DFT results

antifluorite Li$_{2}$Te, at 3 gigapascals by DFT-PBEsol => lowest optical phonon at the zone centre (negative if imaginary) 302.1 cm⁻¹, mean lattice thermal conductivity at 300 K 13.30 W/(m K), mean lattice thermal conductivity at 300 K with a single isotope of each element 14.69 W/(m K)
HfTiCN in P4/mmm by DFT-r2SCAN => lowest optical phonon at the zone centre (negative if imaginary) 224.1 cm⁻¹